Q: What does r²SCAN give for the As_O defect (site 7 of 7) in monoclinic Zn3Mo2O9 [P2_1/m] (substituted fraction x = 1/18)?
A: The net magnetic moment of the simulation cell (spin only) is 1 μB and the largest local spin magnetic moment μ_spin is 0.369 μB.

Q: What does PBEsol+SOC give for Bi substituting for Mg in MgO2 [Pa-3] (1 in 16)?
A: The net magnetic moment of the simulation cell (spin only) is 0.999 μB, the largest local spin magnetic moment μ_spin is 0.388 μB and the largest magnitude of the atomic orbital moment μL is 0.000 μB.

Q: What does r²SCAN give for V substituting for Si (site 1 of 2) in SiO2 [C2/c] (8.33% V)?
A: The net magnetic moment of the simulation cell (spin only) is 1 μB and the largest local spin magnetic moment μ_spin is 0.790 μB.

Task: estimate the HSE result for the Ti_Pt defect in moncheite (platinum ditelluride) (16.7% Ti substitution).
Answer: net magnetic moment of the simulation cell (spin only) 0.834 μB and largest local spin magnetic moment μ_spin 0.815 μB

Task: estimate the GGA-PBEsol result for the N_O defect (site 1 of 4) in monoclinic MgNiP2O7 [C2] (substituted fraction x = 1/21) (remark: doubtful: the moment doesn't fit the electron count, so bands are partly filled on this k-mesh).
Answer: net magnetic moment of the simulation cell (spin only) 6.85 μB and largest local spin magnetic moment μ_spin 1.698 μB

Q: What does r2SCAN+D3(BJ) give for As substituting for Se in WMoS3Se [P-3m1] (1 in 6) (remark: doubtful)?
A: The net magnetic moment of the simulation cell (spin only) is 0.343 μB and the largest local spin magnetic moment μ_spin is 0.059 μB.

Q: What does r2SCAN+rVV10 give for vanadium substituting for Sn in Sr2PbO4-type cadmium stannate (substituted fraction x = 1/4)?
A: The net magnetic moment of the simulation cell (spin only) is 1 μB and the largest local spin magnetic moment μ_spin is 0.859 μB.

Q: What does r²SCAN give for the Ga_Sn defect in rhombohedral K2SrSnBr6 [R3] (substituted fraction x = 1/4)?
A: The net magnetic moment of the simulation cell (spin only) is 1 μB and the largest local spin magnetic moment μ_spin is 0.387 μB.